r2SCAN gives O vacancy near the amorphous La$_2$O$_3$/amorphous HfO$_2$ interface (3.5 Å into the amorphous La2O3 from interface 2, at a site bonded to 4 La) (remark: one site in one model; shallow levels aren't counted; a nearby site is lower; a lower state of another sort isn't counted; includes a wider rearrangement of the stack; a lower structure may be missing) a stable charge state at the VBM of amorphous La$_2$O$_3$ of 2 e and a stable defect charge for the Fermi level at the bottom of the conduction band of amorphous La$_2$O$_3$ of 0.00 e.